DFT results

Formula	Symmetry	Method	E_coh (SOC) [eV atom⁻¹]	measured
Rb3Na2OsO6	C2/m	r2SCAN	3.94	-
MnTa2S6	P-1	r2SCAN+rVV10	5.22	-
RbPtWO6	Imma	r2SCAN	5.00	-
CuMgPtO4	Imma	r2SCAN	4.47	-
CaZrIrO6	P-31c	r2SCAN	5.74	-
Pt(NH3)2Cl2	P-1	r2SCAN+rVV10	3.47	-
Os2Si3	Pbcn	r2SCAN	6.33	-
TiCoOsAl	F-43m	r2SCAN	5.81	-
Rh5Pt3	P4/mmm	r2SCAN	5.24	-
LaHf2Ni9	R-3m	r2SCAN	5.12	-
Rb2Hf(PO4)2	P-3	r2SCAN	5.68	-
Rh3Pt2B2	C2/m	r2SCAN	5.70	-
TaPtAl	F-43m	r2SCAN	6.21	-
RbKPtC2	P3m1	r2SCAN	4.54	-
Ca2HfH8	Imm2	r2SCAN	3.18	-
C12H20Cl2PtS2	P2_1/c	r2SCAN+rVV10	4.33	-
LuOsH5	Cmcm	r2SCAN	3.82	-
CuTaO3	R-3	r2SCAN	6.15	-
Pt(NH3)2(OH)2Cl2	P2_1/m	r2SCAN+rVV10	3.52	-
HfO2	C2/m	r2SCAN	7.58	HfO2 (phase not stated): cohesive energy 7.815 eV per atom (heats of formation)
Rb2CoPt2S4	C2/m	r2SCAN+rVV10	4.13	-
WO2Cl2	Pmc2_1	r2SCAN+rVV10	5.04	-
NaLiHfCl6	P-31c	r2SCAN+rVV10	4.05	-
Li2WO4-I	-	r2SCAN	5.57	-
K3OsH7	Fmm2	r2SCAN	2.77	-
ZnHfN2	I-42d	r2SCAN	5.36	-
MgTiIrAl	F-43m	r2SCAN	4.81	-
RbTaCl6	R-3m	r2SCAN+rVV10	3.92	-
MgTaVO6	P4_2nm	r2SCAN	6.25	-
Li4ScOsO6	C2	r2SCAN	5.21	-
KPtO3	R-3	r2SCAN	3.87	-
La3Ti2TaO11	Pmc2_1	r2SCAN	7.10	-